| crystal | space group | system | method | remark | result |
|---|---|---|---|---|---|
| TiS3 | #63 | (010) biaxial strain, ε = -1.5% | PET-MAD-S 1.6+D3(BJ) (machine-learned potential) | - | lowest optical phonon at the zone centre (negative if imaginary) 66.17 cm⁻¹ |
| SnMgTeO6 | #149 | - | DFT-r2SCAN | doubtful | hole mass (harmonic mean over directions) 3.398 m_e |